Calculated properties

Formula  Space group  System  Theory  Remark  Result
BaBi2O6  No. 162  (11-20) slab, film 5.6 angstroms in thickness  HSE  -  IP 8.3 eV
Mn2Fe3Co4Ni3  Cm  neutral Co vacancy (next to 5 Co, 4 Mn and 3 Ni), 36-atom cell, from the pure elements  PET-OMat-S (machine-learned potential)  -  energy of formation 1.7 eV
ScTe  No. 129  neutral interstitial tellurium, 32-atom host supercell, Sc-rich regime  HSE  doubtful: it includes the strain energy of another functional's geometry  energy of formation 4.3 eV
TiPtS2Se2  No. 6  neutral lithium interstitial, supercell of 24 atoms  rVV10  -  calculated largest E_g near the Fermi energy 0.276 eV; calculated E_gap (HOMO-LUMO) 0.000 eV
Ti3Pt2NiSi3  No. 44  (010) slab, film 12.2 angstroms in thickness  r²SCAN  -  average nearest-neighbor distance 2.405 Å; slab thickness between the outermost nuclei 10.06 Å; minimum distance between any two atoms 2.326 Å
BaAg2SiSe2Te2  No. 42  (110) slab, film 7.3 angstroms in thickness  GGA-PBEsol  -  EA 3.6 eV
LaNi2GeN  C2/c  -  LDA  -  D(E) averaged from about 0.4 eV below to about 0.4 eV above E_F 0.645 states/eV per atom
HfTi2O6  P1  neutral O vacancy (site 1 of 6), 36-atom cell  GGA-PBEsol  doubtful: two programs disagree under PBEsol  total spin moment per cell 2 μB
Ba4LaSn3O12  No. 229  neutral barium-site vacancy, 40-atom supercell, referenced to the pure elements  GGA-PBEsol  -  energy of formation 8.7 eV
Ca3RhIn3Ge2  P-62m  -  GGA-PBEsol  -  lowest q = 0 optical phonon frequency ν_opt (minus sign if imaginary) 90.85 cm⁻¹
MnFe3  No. 194  -  AM05  -  D(E) averaged from about 0.4 eV below to about 0.4 eV above E_F 1.177 states/eV per atom; maximum local spin moment 0.001 μB
HfCuZn  P31m  -  r2SCAN+D3(BJ)-ATM  -  D(E) averaged from about 0.4 eV below to about 0.4 eV above E_F 0.555 states/eV per atom
ordered Cd0.375Zn0.625Te  No. 25  neutral tellurium-site vacancy (site 5 of 6), 32-atom supercell, referenced to the pure elements  GGA-PBEsol  -  energy of formation 2.5 eV
ζ-Cu10Sn3  No. 176  silver dopant on a copper site (site 1 of 4), 1/20 substitution  HSE  -  substitutional energy 0.1 eV
Hf3Si2  No. 127  (101) slab, film 6.4 angstroms in thickness  GAM  doubtful: it includes the strain energy of another functional's geometry  surface energy σ 3.0 J/m²
Zr5AlPb2  No. 140  (101) slab, film 7.4 angstroms in thickness  HSEsol  -  WF 3.6 eV